Relaxed structures from a DFT study of interstitial Ag near the interface of amorphous HfO2 on amorphous InGaZn4O7

They can include metastable forms and reference structures, such as a clean host or a free molecule. Learned potentials proposed many of the starting structures, and made any amorphous part.

A periodic cell (AgGa22Hf80In22O314Zn88, charge +2, net moment 1 μB), relaxed in HSE06:
527
Lattice="11 11 0 -11 11 0 0 0 26.5684" pbc="T T T"
O -6.609 8.598 0.093
O 4.73 8.502 0.182
O 2.968 6.58 0.588
O -0.01 7.123 0.596
O 2.923 17.486 0.607
O -0.296 18.01 0.605
In 1.503 13.655 0.745
In 1.497 2.567 0.843
Ag 6.732 7.247 0.856
O -4.236 8.892 0.943
O -1.267 9.504 0.952
Zn 0.142 10.843 0.987
Zn -1.844 16.608 1.038
O 1.943 10.038 1.145
Zn -10.833 10.878 1.108
O -1.188 20.541 1.064
Zn -3.677 7.006 1.153
Zn 6.141 12.673 1.24
O -9.098 10.015 1.348
O -5.057 16.408 1.343
O -4.863 5.376 1.426
Zn -8.136 8.394 1.382
Zn 2.949 8.443 1.354
Zn -5.083 12.752 1.411
O 1.226 15.584 1.376
O 1.395 4.535 1.455
O 5.445 10.742 1.462
O -5.823 10.938 1.499
In 7.943 10.383 1.57
In -3.042 10.461 1.584
Zn 3.48 11.188 1.685
Zn 4.41 17.087 1.908
O -0.083 1.65 2.049
Zn 4.248 6.042 2.005
O -0.087 12.637 1.952
Zn -7.662 11.088 2.132
Zn -0.82 7.902 2.228
O -3.155 12.424 2.233
O 2.703 12.909 2.296
Zn -0.867 19.042 2.318
O 7.913 12.281 2.386
O -2.095 15.171 2.41
O -2.481 17.886 2.426
Zn -5.477 9.137 2.516
O -8.352 12.887 2.466
Ga -1.679 13.372 2.642
O -5.552 14.117 2.671
Zn -4.158 15.385 2.731
Ga -1.672 2.312 2.822
O -2.152 4.054 2.751
Zn -4.148 4.157 2.785
O -2.569 7.223 2.808
O -6.815 7.81 2.85
O 4.106 7.841 2.911
O 5.598 13.621 2.917
Zn 5.335 9.297 2.978
Zn 1.464 16.22 3.126
Zn 1.443 5.195 3.222
O 7.178 9.581 3.364
O 3.488 16.389 3.534
O -3.959 9.961 3.586
Zn 1.019 12.847 3.613
Zn 1.024 1.866 3.728
O 3.438 5.428 3.679
O 0.131 6.561 3.692
In 3.698 14.252 3.659
O 0.105 17.528 3.668
O 4.065 10.697 3.826
In -7.261 14.213 3.751
O -0.742 9.22 3.955
O -7.025 10.594 3.999
O -0.739 20.15 4.028
In -2.022 5.683 4.14
Zn 5.588 11.93 4.169
In -1.989 16.781 4.154
O 1.654 14.567 4.288
O 1.726 3.552 4.434
Zn -2.797 8.676 4.449
Zn -5.237 11.217 4.427
O -1.094 12.941 4.414
O -0.997 1.872 4.557
O -4.003 4.876 4.621
O -3.856 15.852 4.609
Ga 3.592 18.028 4.598
O 2.19 19.374 4.577
Ga 3.551 7.064 4.684
O 2.199 8.466 4.707
Zn -0.943 11.016 4.688
Ga 0.41 8.013 4.808
Zn 8.237 8.94 4.792
Zn 10.225 10.957 4.776
Ga 0.436 18.927 4.827
O 1.352 11.428 5.037
Ga 2.821 10.18 5.064
O -9.701 11.323 5.111
O -6.011 13.087 5.086
Ga -8.247 10.039 5.182
O 4.661 13.373 5.301
Zn -4.641 14.36 5.505
Zn 6.226 14.463 5.641
O -2.77 7.189 5.69
O -5.973 7.454 5.653
O 5.062 7.469 5.659
O -2.731 18.218 5.653
O -0.972 4.982 5.848
Zn 1.04 15.691 5.821
O -0.981 15.992 5.827
Zn 1.03 4.704 5.903
Zn -1.436 3.091 6.115
Zn -4.522 6.216 6.052
O 8.886 10.395 6.109
O -2.112 10.458 6.115
O 6.081 11.04 6.052
Zn -1.454 14.083 6.059
O 2.401 17.086 6.149
Zn -4.508 17.179 6.09
O 2.374 6.116 6.272
O -5.009 10.846 6.409
O 0.036 7.924 6.596
Zn 5.41 9.133 6.644
Ga 1.187 12.406 6.625
O 0.105 18.917 6.62
Ga 1.195 1.39 6.658
O -3.237 13.44 6.741
O 7.759 13.489 6.717
Zn -5.692 8.967 6.846
O 3.532 9.925 6.774
Zn 4.608 12.194 6.829
Zn -6.33 12.307 6.807
O 0.484 3.039 6.932
O -7.733 9.511 6.907
Ga 7.668 11.589 6.876
O 0.445 14.048 6.865
O -5.626 15.564 6.872
Ga -3.34 11.521 6.963
O 5.414 15.7 7.013
In -1.561 6.576 7.34
In -1.544 17.585 7.338
Zn -0.826 9.602 7.37
O -8.153 12.135 7.423
Zn -0.746 20.591 7.412
Zn 3.708 5.307 7.504
O 2.781 12.286 7.517
Zn 3.676 16.359 7.486
Zn 2.004 18.711 7.568
O 0.041 0.381 7.679
Zn 1.795 7.499 7.691
O 0.108 11.342 7.676
O -3.379 16.572 7.981
O -3.261 5.503 8.106
O 6.322 8.452 8.267
O -4.722 8.328 8.426
In -4.417 14.683 8.427
Ga -8.335 10.482 8.506
Ga 2.677 10.527 8.45
O -5.751 13.047 8.52
O 5.25 13.063 8.492
In 6.594 14.708 8.488
Zn 0.655 3.918 8.735
O -0.2 5.67 8.706
O 1.486 9.131 8.747
O 7.645 11.297 8.681
Zn 0.646 14.918 8.681
O -0.336 16.588 8.73
O -1.64 19.41 8.722
O 3.456 6.906 8.845
O -1.604 8.432 8.759
O -3.321 11.271 8.764
O 3.439 17.932 8.781
O 1.371 20.18 8.814
O 2.631 4.169 8.896
O 2.598 15.209 8.917
Zn -7.678 13.373 9.229
Zn 3.315 13.411 9.215
Ga 0.236 0.954 9.434
Zn 4.634 8.384 9.359
Ga 0.259 11.953 9.421
In -4.232 6.511 9.632
O -6.822 10.255 9.642
O 4.194 10.281 9.583
Zn -5.26 11.545 9.644
Zn 5.732 11.588 9.623
In -4.228 17.466 9.632
Zn -6.418 8.32 9.685
In 7.676 9.391 9.746
O -0.309 2.626 9.815
In -3.278 9.366 9.843
O -8.968 11.813 9.833
O -0.279 13.627 9.797
O 2.033 11.756 9.879
O -5.633 15.918 10.015
O 5.364 15.97 10.098
In -0.026 9.001 10.29
O 10.067 10.914 10.342
In -0.125 19.97 10.29
Ga -0.677 5.972 10.447
O -0.88 10.922 10.372
Zn -2.725 12.371 10.439
Zn 8.265 12.372 10.419
O 7.36 14.139 10.437
O -3.608 14.151 10.399
In 3.307 16.574 10.443
In 3.318 5.526 10.457
Ga -0.702 16.93 10.47
O 6.054 8.012 10.78
O -2.514 6.152 10.875
O -4.758 8.069 10.939
O -2.547 17.119 10.891
O 0.595 7.17 10.994
O -6.911 13.104 11.044
O 4.058 13.138 11.042
O -4.069 11.023 11.114
O 6.912 11.008 11.067
O 0.501 18.176 11.056
Zn -5.41 14.361 11.356
Zn 5.556 14.389 11.394
O -1.983 8.901 11.504
In 3.326 10.99 11.529
O -2.091 19.897 11.454
Zn -2.539 4.305 11.615
O -7.252 7.346 11.582
In -7.669 11.021 11.559
Zn -2.533 15.269 11.648
O -0.536 4.591 11.686
O -0.517 15.574 11.719
Zn -0.221 2.651 11.779
Zn -0.211 13.632 11.758
O 1.59 9.808 11.923
O -9.432 9.906 11.954
O 2.327 4.612 12.075
O 3.73 6.916 12.066
Zn 2.03 19.046 12.117
Zn 2.066 7.959 12.16
Zn 9.424 10.641 12.231
O 2.43 15.723 12.167
Zn -1.537 10.649 12.262
O -1.893 12.626 12.305
O 9.093 12.612 12.285
Zn -8.237 13.691 12.423
Zn 2.751 13.704 12.41
Zn -2.709 7.424 12.521
Ga 5.194 7.957 12.515
O 4.727 9.732 12.549
Zn -2.659 18.411 12.546
Ga -5.819 8.027 12.597
O -6.251 9.829 12.638
Zn 6.373 10.792 12.925
O 1.025 1.877 12.997
Zn -4.568 10.816 12.97
O 1.036 12.851 12.976
Zn 0.583 5.434 13.077
Zn 0.602 16.47 13.093
O -5.83 15.026 13.158
O 5.148 14.993 13.227
O -4.467 7.025 13.41
O 6.562 7.049 13.38
O 3.762 11.921 13.448
O -2.806 4.1 13.534
O -7.298 12.003 13.465
Zn 3.514 5.128 13.611
O -2.786 15.118 13.569
Zn -9.958 10.898 13.721
Zn 1.056 10.861 13.698
O 1.469 18.153 13.727
O 1.381 7.119 13.755
O -4.427 12.641 13.807
O 6.552 12.605 13.8
Zn 3.489 15.962 13.836
Zn -4.492 5.097 13.946
O -1.471 6.666 13.869
O -0.79 9.984 13.919
Ga -2.697 13.289 13.883
Ga 8.273 13.272 13.85
O -1.411 17.678 13.876
O -0.793 20.976 13.861
Zn -4.484 16.104 13.956
Zn -0.271 8.109 14.332
O -3.809 9.582 14.3
O 7.171 9.602 14.283
Zn -0.21 19.138 14.311
O 2.975 3.244 14.434
O 2.933 14.126 14.431
O -0.059 4.265 14.63
O -6.492 8.14 14.633
Zn 4.089 10.247 14.601
Zn -6.925 10.297 14.598
O -0.05 15.291 14.649
O 4.531 8.214 14.727
Hf 4.817 13.197 14.711
Hf -6.174 13.255 14.677
O -8.793 9.745 14.92
O 2.193 9.721 14.875
Hf 1.161 2.709 15.005
Hf 1.094 13.661 15.017
O 9.294 12.508 15.173
O -1.655 12.562 15.209
Hf -1.736 5.242 15.306
O 3.118 5.773 15.423
Hf 2.574 7.719 15.389
Hf -2.24 10.291 15.424
Hf 8.753 10.331 15.372
Hf -1.704 16.28 15.351
Hf 2.596 18.713 15.413
Hf -4.473 7.831 15.522
Hf 6.508 7.858 15.508
O 3.049 16.739 15.544
O -3.748 5.874 15.6
O 0.965 11.82 15.607
O -10.012 11.875 15.628
O -3.724 16.915 15.596
O -6.218 11.696 16.004
O 4.79 11.656 16.036
O -5.865 14.786 16.028
O 0.644 7.941 16.145
O -2.528 8.323 16.131
O 5.047 14.743 16.077
O 0.652 18.919 16.128
O -2.518 19.351 16.103
O -2.823 3.74 16.212
O -2.788 14.791 16.253
O 7.566 11.428 16.594
O -3.445 11.462 16.559
O -0.717 20.993 16.599
O -0.757 9.961 16.707
O 1.848 3.312 16.84
O 1.812 14.263 16.827
Hf 1.305 10.231 16.869
Hf -9.67 10.267 16.877
O 5.371 6.537 17.004
O -5.593 6.567 17.021
O -5.151 9.099 16.977
O 5.894 9.072 17.033
Hf 3.391 4.643 17.095
O -1.21 5.986 17.078
O -8.084 8.72 17.193
O 2.905 8.746 17.16
Hf -2.252 13.077 17.224
Hf 8.75 13.065 17.21
Hf 3.362 15.585 17.212
O -1.173 17.03 17.152
Hf -4.402 4.693 17.368
Hf -4.414 15.706 17.357
Hf -0.905 19.049 17.431
Hf -0.869 7.958 17.505
Hf 5.861 11.04 17.692
Hf -5.157 11.052 17.658
O -0.747 3.475 18.043
O 1.921 11.641 18.105
O -9.051 11.671 18.115
O -0.74 14.487 18.068
Hf -6.504 7.897 18.202
Hf 4.465 7.913 18.159
O -0.868 0.995 18.323
O 2.95 6.2 18.317
O -0.866 12.012 18.32
O -3.765 13.841 18.316
O 7.248 13.805 18.318
O 3.026 17.202 18.419
Hf 0.898 2.272 18.533
Hf 0.898 13.25 18.541
O -6.138 15.23 18.483
O 4.91 15.248 18.532
O 0.353 20.345 18.643
O -3.311 5.771 18.732
O 0.417 9.276 18.672
O -3.319 16.815 18.757
O -2.221 8.623 18.948
O -2.233 19.639 18.914
O -6.278 9.86 18.966
O 4.69 9.866 18.966
O -3.535 11.236 19.022
O 7.468 11.207 19.067
Hf -1.432 5.077 19.165
O 0.177 6.671 19.217
O -5.928 12.461 19.208
O 5.116 12.457 19.243
O 2.344 14.768 19.198
Hf -1.432 16.069 19.19
O 2.276 3.765 19.261
O 0.354 17.808 19.405
Hf -1.67 10.576 19.59
Hf 9.349 10.576 19.602
O 5.598 7.352 19.789
O -5.37 7.412 19.882
Hf 1.803 5.656 20.058
Hf -6.854 14.188 20.064
Hf 4.207 14.198 20.113
Hf 1.873 16.626 20.139
Hf -3.351 18.573 20.195
Hf -3.333 7.659 20.322
Hf -3.819 12.948 20.287
Hf 7.209 12.948 20.31
O -2.343 3.57 20.367
Hf 1.101 8.853 20.45
O -2.365 14.61 20.377
Hf 1.043 19.692 20.387
O 0.607 1.936 20.536
O 0.598 12.958 20.538
O 2.7 7.548 20.616
Hf -6.649 10.937 20.569
Hf 4.372 10.949 20.583
O -8.603 10.211 20.685
O 2.404 10.345 20.698
O 2.729 18.495 20.748
O -0.073 4.633 20.763
O -2.043 12.109 20.839
O -0.073 15.614 20.758
O -2.041 6.341 20.949
O 8.964 12.073 20.88
O -1.972 17.378 20.873
O -0.161 10.346 21.072
O -5.129 14.378 21.067
O 5.921 14.389 21.128
O -0.141 21.263 21.084
O 3.557 4.993 21.171
O -7.698 12.615 21.178
O 3.357 12.667 21.194
O 8.354 9.429 21.325
O -2.657 9.498 21.31
O 3.512 15.828 21.306
O -4.847 11.5 21.432
O 6.171 11.47 21.474
Hf -1.001 2.701 21.581
Hf 4.661 7.29 21.618
Hf -1.026 13.708 21.579
Hf -6.303 7.389 21.743
O 4.776 9.345 21.801
O -6.229 9.428 21.895
Hf -9.45 11.661 21.868
Hf 1.6 11.796 21.943
O 6.726 7.806 22.076
O -0.047 7.938 22.066
O -0.079 18.903 22.105
O -4.252 7.935 22.198
O 1.389 5.913 22.334
Hf -0.771 5.847 22.441
Hf -0.79 16.848 22.439
O 1.389 16.825 22.369
Hf 6.676 9.887 22.6
O 5.622 5.808 22.72
O -5.29 5.879 22.742
Hf -4.341 10.009 22.694
O -3.151 13.481 22.665
O 7.866 13.521 22.69
Hf -1.025 9.86 22.929
O 1.585 13.98 22.867
Hf -4.491 14.98 22.916
Hf -1.059 20.782 22.926
O -0.19 1.115 22.971
O 1.746 3.218 22.968
O -0.19 12.088 23.046
Hf 6.518 15.059 22.982
Hf 2.964 4.652 23.123
O -9.618 9.688 23.147
O 1.426 9.729 23.06
O -0.692 3.914 23.211
Hf 2.809 15.422 23.188
O -2.82 16.424 23.223
O 3.539 7.284 23.312
O -0.769 14.921 23.25
O -7.422 7.497 23.426
O -2.717 5.459 23.475
Hf 1.531 7.69 23.471
Hf 1.508 18.625 23.508
O 8.275 10.791 23.589
O -2.677 10.87 23.585
O -6.409 14.405 23.6
O 4.6 14.425 23.637
O 2.624 11.799 23.79
O -8.687 11.912 23.819
O -2.112 8.258 23.858
O -2.302 19.193 23.906
Hf -3.944 17.933 23.993
Hf -3.849 7.066 24.152
O -5.264 11.577 24.239
O 5.92 8.792 24.342
O 5.739 11.594 24.302
Hf 0.549 2.452 24.492
O -4.885 8.878 24.507
Hf 0.348 13.509 24.54
O -0.071 17.694 24.502
O 0.032 6.743 24.561
Hf 7.81 12.497 24.571
Hf -3.275 12.484 24.653
Hf -6.976 12.812 24.819
O 2.47 16.695 24.762
Zn -1.857 4.135 24.901
O 2.535 5.674 24.856
O -0.195 9.694 24.9
Hf 4.11 12.846 24.9
O -3.903 14.545 24.915
Zn -1.996 15.338 24.927
O -0.38 20.612 24.916
O 7.125 14.523 24.964
O -1.455 2.124 25.125
Hf -9.227 10.369 25.12
Hf 1.865 10.443 25.084
O 2.308 8.467 25.244
O -1.552 13.184 25.227
O 5.642 6.096 25.293
O -5.367 6.128 25.352
Hf -7.07 7.157 25.433
Hf 3.968 7.194 25.398
O 2.368 13.98 25.389
O 2.024 19.314 25.374
O 2.404 2.883 25.578
Hf -1.139 8.095 25.722
O -7.344 10.954 25.721
O 0.023 4.11 25.752
O -0.041 15.178 25.778
O -2.568 17.252 25.845
Hf -1.464 19.178 25.804
Hf 5.716 10.163 25.912
O 3.754 11.041 25.946
O -2.782 6.95 25.974
Hf -5.433 10.158 26.046
O 0.836 11.989 26.019
O 0.797 0.901 26.069
Zn -5.204 15.306 26.211
O -3.706 11.33 26.309
Zn 5.895 15.378 26.264
Hf 1.063 16.791 26.277
Hf 1.119 5.672 26.37
O 7.27 11.538 26.364
O -5.941 13.516 26.38
O 5.004 13.644 26.524
O 7.56 8.921 26.552
